{"compound": "Cd₂RuCl₆", "space_group": "C2/m", "method": "r2SCAN", "ρ [g/cm^3]": 4.08, "formation energy ΔE_cp relative to the most competing phases [meV/atom]": 26, "energy of cohesion [eV/atom]": 2.90}
{"compound": "Zr5Mo2Ge2C6", "space_group": "P63/mmc", "system": "(0001) surface", "method": "LDA", "E_surf [J m⁻²]": 1.51}
{"compound": "tetragonal copper(I) sulfide(104) surface", "method": "r2SCAN", "E_surf [J m⁻²]": 0.48}
{"compound": "Bi₇Ni₄PO₂₄", "space_group": "Pmm2", "method": "r2SCAN+U", "calculated E_g [eV]": 0.00}
{"compound": "LaAgBiSb₃O₁₁", "space_group": "P23", "method": "r2SCAN", "G [GPa]": 56, "Young modulus [GPa]": 146}
{"compound": "MgMo3S4", "space_group": "P1", "system": "neutral S vacancy", "method": "r2SCAN", "change in net magnetic moment per vacancy [Bohr magnetons]": 0.00}
{"compound": "CsC₄(0001) surface", "space_group": "R3̄m", "method": "r2SCAN+rVV10", "vacuum work function [eV]": 2.36}
{"compound": "K₆Ga₁₃Ge₁₃As₈", "space_group": "F4̄3m", "method": "r2SCAN+rVV10", "ρ [g/cm^3]": 4.78, "energy of cohesion [eV/atom]": 3.34, "DOS at E_F [per eV per atom]": 0.145}